Q: What does band alignment (HSE06, as a correction to r2SCAN) give for the (0001) surface of SrTa2O6 in P-31m (against: SiC)?
A: The barrier for electrons from cubic SiC by HSE06 is 4.50 eV, the barrier for holes from cubic SiC by HSE06 is -0.63 eV and the limiting barrier from cubic SiC by HSE06 is -0.63 eV.